Simulation summary

- monoclinic ZrO2 [P21/c], Mg-Cl pair (Mg_Zr–Cl_O), charge -1, on the O site with 3 Zr at 2.05 to 2.16 Å, atom: Mg with 5 O at 1.95 to 2.24 Å and 1 Cl at 2.32 Å, part of the defect: PBEsol ΔSCF on r2SCAN geometries (remark: such values missed their lab check, which had only other elements; the frozen core may make Mg's shifts 10 to 20% too large) Mg 2p XPS chemical shift vs. Mg on the Zr site (q = -2) -0.09 eV
- amorphous In-Zn oxide (In:Zn = 2:1), In atom (bonded to 5 O; 2.94 Å from the defect) at an O vacancy (charge +2; the missing O was bonded to 4 In; nearest metals In at 2.4 Å, In at 2.4 Å, In at 2.7 Å, In at 2.9 Å and Zn at 3.6 Å): DFT-r2SCAN (remark: not checked against measurements; a learned potential made the glass; without the cell's charged background, about 0.2 eV higher per unit of positive charge; with the core hole its sign may differ) initial-state indium 1s core-electron binding energy minus its mean value in the film without defects 0.17 eV, ΔEB(In 1s, initial state) with respect to the same site in the defect-free cell 0.17 eV
- gas-phase ion-pair formation e⁻ + YCl2(NHtBu) → YCl2⁻ + NHtBu⁺ (rearranged) + e⁻: CCSD(T)//ωB97X-D3(BJ) (remark: not checked against measurements) thermochemical onset at 0 K 7.59 eV
- a-Ga-Zn-O (cation ratio Ga:Zn = 5:1), O atom (bonded to 3 Ga at 1.82 to 2.11 Å), quenched structure 5, no defects: DFT-r2SCAN (remark: such values missed their lab check; a learned potential made the glass) electric quadrupole coupling constant C_Q of the O-17 nucleus 3.45 MHz, asymmetry parameter η of the electric field gradient tensor 0.49
- amorphous In-Zn oxide (In:Zn = 1:5), Zn atom (bonded to 4 O; 3.29 Å from the defect) at an O vacancy holding one H (charge +1; as H on metal; the missing O was bonded to 1 In and 3 Zn; nearest metals Zn at 2.1 Å, Zn at 2.2 Å, Zn at 2.4 Å, In at 2.4 Å and Zn at 3.1 Å): DFT-r2SCAN (remark: not checked against measurements; a learned potential made the glass; without the cell's charged background, about 0.2 eV higher per unit of positive charge; with the core hole its sign may differ) initial-state zinc 1s core-electron binding energy minus its mean value in the film without defects -0.28 eV, ΔEB(Zn 1s, initial state) with respect to the same site in the defect-free cell 0.02 eV
- Ag(111) surface carrying 1.2 adsorbed oxygen atoms per nm², with no termination before adsorption, removal of one surface atom as Ag(g), simulation cell with a 0.86 nm² cross-section parallel to the surface: r2SCAN+rVV10 (remark: not checked against measurements; an upper bound) removal energy at the easiest site found, with any ligands taken from the surface 3.78 eV
- wurtzite GaN [P63mc], Mn-In pair (Mn_Ga–In_Ga), charge +2, spin 1, about C1 symmetry, nucleus: Ga with 4 N at 1.92 to 2.05 Å, 3.21 Å from the atom with the most spin: r2SCAN on HSE06 geometries (remark: the isotropic part lacks core polarization; in a test radical the isotropic part was over 25% off the all-electron value) Fermi contact term for ⁶⁹Ga 26.4 MHz, Ga-69 dipolar hyperfine constant A_dip (A∥ = A_iso + 2A_dip) 2.19 MHz
- tantalum diffusion along the Σ5 (210)[001] symmetric tilt grain boundary in fcc copper: DFT-PBEsol (remark: the same calculation in r2SCAN missed its lab check) energy change on segregation from the lowest-energy site in bulk Cu (negative if energetically favourable) -0.57 eV
- TaP [I41md], free-standing (001) slab, 0.57 nm thick,, 4 atomic layers thick, inequivalent surfaces, Ta-terminated top covered by an ordered fluorine overlayer at 9 atoms nm⁻², T = 300 K, current ∥ the more conductive in-plane ⟨100⟩ axis: DFT-r2SCAN (remark: not checked against measurements) conductance per unit width in the ballistic limit (Fermi energy shifted by -0.2 eV) 6.05 G₀/nm, conductance per unit width in the ballistic limit (Fermi energy shifted by -0.1 eV) 5.56 G₀/nm, conductance per unit width in the ballistic limit (Fermi energy shifted by +0.1 eV) 6.06 G₀/nm, conductance per unit width in the ballistic limit (Fermi energy shifted by +0.2 eV) 5.28 G₀/nm
- the first transition state in the aqueous cleavage of the Ge-Ge bond of Ge(GeH3)2(OH)-GeH3 (a cluster model of germanium) by HF2⁻ with NH4⁺, 3 further explicit waters, etchant at 1 mol/L, its parts already together, direct path with no adduct; at this point: Ge-F forms, Ge-Ge breaks and H transfer: ωB97M-V/SMD//B3LYP-D4 Ge-Ge Wiberg bond order (bond to the leaving group) 0.06, IAO atomic charge at the Ge centre 0.95 e, IAO charge q(Ge) of the leaving atom -0.39 e, Wiberg bond index of the forming Ge–F bond 0.56
- gas-phase reaction CoCp(CO) + Si(OH)3(Si(OH)3) → Co(Si(OH)3)2Cp(CO), second reactant: a molecular model of an oxygen vacancy, which is an Si-Si bond; surface modeled: silica: PBE0-D3(BJ) on a saddle from the learned potential OrbMol-v2 (remark: not checked against measurements; DFT didn't confirm this saddle) E(TS2) − E(separated reactants), triplet path, step 2 of 2 -21.6 kJ/mol
- the reaction BHF2* → BHF* + F* on Rh(100): rev-vdW-DF2 (remark: this method missed its lab check; the path may rise further; only an estimate, as no saddle converged; further bonds break past the saddle; the top lies below the separated reactants or products) energy barrier for the surface reaction from the adsorbed initial state 0.01 eV, transition-state energy referenced to the vapour-phase reactant -0.09 eV